Calculated properties

compound & symmetry & case & method & remark & result \\
\hline
gas-phase formation of AlH$_{2}$Cl and BH$_{2}$Cl from AlHCl$_{2}$ and BH$_{3}$ via ligand exchange & - & - & collision-limit rate theory on ωB97M-V//ωB97X-D3(BJ) & not checked against measurements; no saddle was found, and the real rate may be far lower; the pair may be trapped as a complex & upper bound on log10(k$_{∞}$/cm³ molecule⁻¹ s⁻¹) at 100 °C -16.9; upper bound on log10(k$_{∞}$/cm³ molecule⁻¹ s⁻¹) at 200 °C -15.2; upper bound on log10(k$_{∞}$/cm³ molecule⁻¹ s⁻¹) at 300 °C -14.0; upper bound on log10(k$_{∞}$/cm³ molecule⁻¹ s⁻¹) at 400 °C -13.2 \\
aqueous cleavage of the Si-H bond of SiH(NH2)2-H (a cluster model of hydrogen-rich nitride or polysilazane) by HF & - & 3 additional explicit water molecules, 1 M etchant, associative mechanism & ωB97M-V/SMD//B3LYP-D4 & this method missed its lab check & electronic energy of the entrance-channel complex relative to the separated-reactant asymptote -46.0 kJ/mol; ΔE‡_el (separated reactants → TS1, Si-F bond formation) -41.4 kJ/mol; electronic energy of intermediate 1 (adduct) referenced to the infinitely separated reactants -111.5 kJ/mol; electronic energy of the second transition state relative to the separated reactants (Si-O forms and 2 H transfers) -51.3 kJ/mol; relative electronic energy of the second intermediate (adduct, separated reactants set to zero) -141.1 kJ/mol; electronic energy of the third transition state relative to the separated reactants (Si-H breaks and H transfer) -43.7 kJ/mol \\
amorphous In-Zn oxide (In:Zn = 2:1) & - & O atom (bonded to 1 In and 2 Zn at 1.92 to 2.08 Å), defect-free, quenched sample 4 & r2SCAN with semicore states & such values missed their lab check; a learned potential made the glass & ¹⁷O quadrupole coupling C_Q (eQV_zz/h) 4.16 MHz \\
zinc-blende GaP & F$\bar{4}$3m & Mg-O pair (Mg$_{Ga}$–O$_{P}$), lowest-energy structure taken separately for each charge & HSE06 hybrid DFT & not checked against measurements & ΔE$_{form}$ at ε$_{vol}$ = -1.5% (hydrostatic), q = -1, E$_{F}$ at VBM -69 meV; ΔE$_{form}$ at ε$_{vol}$ = +1.5% (hydrostatic), q = -1, E$_{F}$ at VBM 59 meV; formation energy shift for q = -1 at E$_{F}$ = E$_{V}$ under -2% in-plane biaxial strain on (001), energetically preferred orientation -324 meV; formation energy shift for q = -1 at E$_{F}$ = E$_{V}$ under +2% in-plane biaxial strain on (001), energetically preferred orientation -119 meV; E$_{form}$(ε = -1%) − E$_{form}$(ε = 0), uniaxial σ ∥ [110], q = -1, E$_{F}$ = E$_{V}$, lowest-energy orientation -138 meV; E$_{form}$(ε = +1%) − E$_{form}$(ε = 0), uniaxial σ ∥ [110], q = -1, E$_{F}$ = E$_{V}$, lowest-energy orientation -65 meV \\
gaseous Zn(O2CH)2 & - & name: bis(formato)zinc & G0W0@ωB97X-D3(BJ)//ωB97X-D3(BJ) & not checked against measurements & ionisation energy of occupied level 14, counted from the highest, degenerate levels grouped 31.0 eV; ionisation energy of occupied level 15, counted from the highest, degenerate levels grouped 34.0 eV \\
V_O + N near the interface of a-HfO$_{2}$ on a-SiO$_{2}$ & - & 2.0 angstroms inside the HfO$_{2}$ (amorphous) from interface 1 & HSE06 hybrid DFT & one site in one model & spin-only total magnetic moment of the supercell, charge state -1 0.00 Bohr magnetons; d$_{min}$ of the N atom (bond to Hf, q = -1) 2.128 angstrom; IAO charge of the N atom, charge state -1 -0.95 e \\
zirconium nitride (ZrN) & Fm$\bar{3}$m & mode I cleavage on (111), stepped cleavage, 6.49 × 6.49 Å surface cell, γ = 60° & r2SCAN+rVV10 on r2SCAN geometries & not checked against measurements; r2SCAN probably overstates the clean faces' magnetism & work of cleavage into two relaxed surfaces with the energetically most favourable structure found at the r2SCAN level 5.78 J/m2 \\
wurtzite GaN with Ca on 16.7% of the cation sites and Nb on 8.33% of the cation sites & - & stress-free, one quasi-random Ga36Ca8Nb4N48 cell, uniform polarization reversal through the layered hexagonal structure & HSE06 on r2SCAN+rVV10 geometries & not checked against measurements & ferroelectric switching barrier 333.6 meV per formula unit \\
amorphous In-Ga-Zn-O (In:Ga:Zn = 5:1:3) & - & In atom (bonded to 5 O; to 6 O without the defect; 2.05 Å from the defect) at an O vacancy (charge 0; the missing O was bonded to 2 In and 2 Zn; nearest metals Zn at 1.5 Å, In at 1.9 Å, In at 2.0 Å, Zn at 2.9 Å and Zn at 3.5 Å) & HSE06 on r2SCAN geometries & such values missed their lab check, which had only other elements; a learned potential made the glass; the structure isn't a minimum in HSE06 & indium-115 quadrupolar coupling C_Q -166 MHz \\
oxygen vacancy near the HfO$_{2}$/GaAs(110) interface & - & 0.8 Å into the amorphous HfO2 from interface 1, the upper (110) face of GaAs against HfO2, at a site bonded to 1 Ga + 2 Hf & HSE06 hybrid DFT & one site in one model; a metastable level; the glass itself may hold the carrier; not converged with the cell's size; this method missed its lab check & ε(0/-1) − E$_{VBM}$, GaAs 1.15 eV; trap depth below the GaAs conduction band edge, 0/-1 transition 0.10 eV; trap energy E$_{T}$ − E$_{V}$ for the 0/-1 transition, with respect to the a-HfO$_{2}$ valence band 4.63 eV; conduction band minimum of amorphous HfO$_{2}$ minus the (0/-1) charge transition level 0.92 eV; ε(-1/-2) − E$_{VBM}$, GaAs 1.04 eV; trap depth below the GaAs conduction band edge, -1/-2 transition 0.21 eV \\
Ag & Fm$\bar{3}$m & H-vacancy pair (H$_{i}$–V$_{Ag}$) & LAK + defect scattering theory & - & residual resistivity per atomic percent in the dilute limit 4.56 μΩ cm per at.% \\
Si(OH)(CH$_{3}$)(OSiH$_{3}$)$_{2}$ + S(O)$_{2}$(OH)(OOH) reaction yielding Si(OH)(OCH$_{3}$)(OSiH$_{3}$)$_{2}$ + H$_{2}$SO$_{4}$ in water & - & undissociated species, c = 1 mol/L, pure H2O as implicit solvent only & PBE0-D3(BJ)/SMD//B3LYP-D4 & checked against only a few measurements & change in Gibbs energy on reaction at 25 °C -337.9 kJ/mol \\
polar orthorhombic (Pca21) Hf$_{0.5}$Zr$_{0.5}$O$_{2}$ with Se on 1.56% of the anion sites & - & zero stress, one Hf$_{16}$Zr$_{16}$O$_{63}$Se SQS supercell, best unconstrained minimum-energy path found for switching 32 f.u. & HSE06 on r2SCAN+rVV10 geometries & - & calculated E$_{g}$ (at the transition state) 4.3 eV \\
reaction Ru(Me-amd)2(CO)2* → Ru(CH3NC(CH3)NCH2)(Me-amd)(CO)2* + H* on Ru(10-15) precovered with 5.9 O per nm² & - & 1.69 nm² cell, Me-amd: N,N'-dimethylacetamidinate & RPBE//rev-vdW-DF2 & the layer rearranges into a higher form than its reference, and a lower one may exist; the search may have missed a lower arrangement of the layer; the reactant is unbound in this method, so this means little & energy barrier for the surface reaction from the adsorbed initial state 1.04 eV \\
α-cristobalite SiO$_{2}$(101) slab bearing 4.9 single silanols (≡Si-OH) per square nanometer of surface & - & band of the rock of CH3 bonded to Si (mixed with the antisymmetric Si-C stretch of CH3 bonded to Si; the 2nd highest in wavenumber of 3 such; 2 modes per cell) at the reacting site before the step O-SiMe3* + SiH2(NEt2)2 → O-SiH2(NEt2)* + SiMe3(NEt2) (earlier: SiMe3(NMe2) binds at O-H and loses NMe2 as HNMe2), 1.6 nm² surface cell & DFT (PBEsol) & not checked against measurements; rough, from few k-points & IR intensity per cell summed over both in-plane directions 96 km/mol \\
C-type Y$_{2}$O$_{3}$ & - & Al-N pair (Al$_{Y}$–N$_{O}$), charge +2, spin 1/2, on the Y site with 6 O at a mean 2.28 Å, about C1 symmetry, nucleus: Y with 6 O at 2.19 to 2.54 Å, 3.47 Å from the atom with the most spin & HSE06 hybrid DFT & - & net unpaired spin inside the atomic Voronoi polyhedron 0.004 electrons; PAW-sphere s spin population of the atom 0.001 electrons; site-projected net spin of p character (PAW sphere) 0.004 electrons; integrated d spin density inside the atomic PAW sphere 0.002 electrons; f component of the site's PAW-sphere spin magnetisation 0.001 electrons \\